Computed values

O-precovered Ru(0001) (θ = 0.25 ML, hcp hollows, 2×2 structure), reaction Ru(tmm)(CO)3 → C7H5O3Ru* + H* (by C-H scission, on the surface's metal atoms; Ru(tmm)(CO)3 = tricarbonyl(trimethylenemethane)ruthenium) at a full inhibitor layer of aniline (bound by aniline → C6H6N* + ½ H2; 4.0 per nm²), 1.76 nm² of surface per supercell
functional: rev-vdW-DF2//r²SCAN+rVV10
remark: not checked against measurements; an unconfirmed saddle; includes a rearrangement of the surface; the inhibitors move aside, over an unknown barrier
transition-state energy relative to the separated reactants: 1.66 eV
activation barrier from the adsorbed state: 2.04 eV
transition-state destabilization by the inhibitor (positive if raised), inhibited minus uninhibited surface at their respective best sites: 3.30 eV

bare Cu(111) surface, reaction [C6H6N]* + RuCpEt(CO)2 → Et* + [C6H6N]Ru(C5H5)(CO)2 (RuCpEt(CO)2 = dicarbonyl(cyclopentadienyl)(ethyl)ruthenium) at a full inhibitor layer of aniline (bound by aniline → C6H6N* + ½ H2; 5.4 per nm²), less one molecule per cell,, 1.48 nm² of surface per supercell
functional: rev-vdW-DF2//r²SCAN+rVV10
remark: not checked against measurements; a lower path may exist; a surface atom is drawn up, over an unknown barrier; from a constrained structure, not a true saddle
transition-state energy relative to the separated reactants: 3.54 eV
activation barrier from the adsorbed state: 4.06 eV

amorphous HfO2 with 6.7 OH per 100 Å² of surface, reaction O-[C3H9Si]* + ZrCp(NMe2)3 → O-Zr(C5H5)(NMe2)2* + [C3H9Si]NMe2 (ZrCp(NMe2)3 = (cyclopentadienyl)tris(dimethylamido)zirconium) at a full inhibitor layer of (dimethylamino)trimethylsilane (bound by SiMe3(NMe2) + H* → SiC3H9* + C2H7N; 2.5 per nm²), 1.19 nm² of surface per supercell
functional: ωB97M-V//r²SCAN+rVV10
remark: not checked against measurements; a higher saddle may lie on the way; from a constrained structure, not a true saddle; one patch of a glass that a learned potential made
transition-state energy relative to the separated reactants: 1.77 eV
activation barrier from the adsorbed state: 2.69 eV

native oxide of Co metal (wurtzite CoO(0001) model, 5.7 bridging OH groups per nm²), reaction MoO2Cl2 → MoO2Cl* + Cl* at a full inhibitor layer of 3-hexyne (bound by hexyne + H* → C6H11*; 2.8 per nm²), 1.40 nm² of surface per supercell
functional: HSE06-D3(BJ)//r²SCAN+rVV10
remark: not checked against measurements; from a constrained structure, not a true saddle; the top may be a constrained point on the way into the layer
transition-state energy relative to the separated reactants: 0.79 eV
transition-state destabilization by the inhibitor (positive if raised), inhibited minus uninhibited surface at their respective best sites: 3.36 eV

clean (100)-oriented TiN surface, reaction Mo(CO)6 → Mo(CO)5* + CO* at a full inhibitor layer of 1-hexyne (bound by BuCCH → C6H9* + ½ H2; 5.6 per nm²), less one molecule per cell,, 1.78 nm² of surface per supercell
functional: r²SCAN+rVV10
remark: not checked against measurements; from a constrained structure, not a true saddle
transition-state energy relative to the separated reactants: 0.80 eV
activation barrier from the adsorbed state: 1.43 eV
transition-state destabilization by the inhibitor (positive if raised), inhibited minus uninhibited surface at their respective best sites: 1.89 eV

bare W(110) surface, reaction Hf(NMe2)4 → C8H23HfN4* + H* (by C-H scission; Hf(NMe2)4 = tetrakis(dimethylamido)hafnium) at a full inhibitor layer of pentanenitrile (bound by BuCN → C5H8N* + ½ H2; 2.7 per nm²), 1.48 nm² of surface per supercell
functional: r²SCAN+rVV10
remark: not checked against measurements
transition-state energy relative to the separated reactants: 0.22 eV
activation barrier from the adsorbed state: 1.13 eV
transition-state destabilization by the inhibitor (positive if raised), inhibited minus uninhibited surface at their respective best sites: 3.83 eV

amorphous SiO2 with 4.1 OH per 100 Å² of surface, reaction O-[C3H9Si]* + NiCp2 → O-Ni(C5H5)* + [C3H9Si]C5H5 (NiCp2 = bis(cyclopentadienyl)nickel) at a full inhibitor layer of (dimethylamino)trimethylsilane (bound by SiMe3(NMe2) + H* → SiC3H9* + C2H7N; 2.8 per nm²), less one molecule per cell,, 1.45 nm² of surface per supercell
functional: r²SCAN+rVV10
remark: not checked against measurements; a higher saddle may lie on the way; an unconfirmed saddle; one patch of a glass that a learned potential made; the slab has a lower form
transition-state energy relative to the separated reactants: 2.71 eV
activation barrier from the adsorbed state: 3.40 eV

amorphous Si3N4 film surface with NH2 and NH site densities of 4.3 and 4.3 nm⁻², respectively, reaction N-H* + MoCl5 → N-MoCl4* + HCl at a full inhibitor layer of phenol (bound by phenol → C6H5O* + H*; 1.7 per nm²), less one molecule per cell,, 1.16 nm² of surface per supercell
functional: optB88-vdW//r²SCAN+rVV10
remark: not checked against measurements; its edge-sharing tetrahedra may be unusually reactive; one patch of a glass that a learned potential made; the slab has a lower form
transition-state energy relative to the separated reactants: -1.06 eV
transition-state destabilization by the inhibitor (positive if raised), inhibited minus uninhibited surface at their respective best sites: -0.04 eV
reaction energy from the separated reactants to the adsorbed products: -1.36 eV
ΔE_r for non-interacting reactants going to non-interacting products: -1.01 eV

bare Mo(110) surface, reaction [C3H4F3S]* + MoCl5 → Cl* + [C3H4F3S]MoCl4 at a full inhibitor layer of CF3C2H4SH (bound by CF3C2H4SH → C3H4SF3* + ½ H2; 5.9 per nm²), 1.54 nm² of surface per supercell
functional: optB88-vdW//r²SCAN+rVV10
remark: not checked against measurements; a structure isn't fully relaxed; the top may be a constrained point on the way into the layer
transition-state energy relative to the separated reactants: 4.96 eV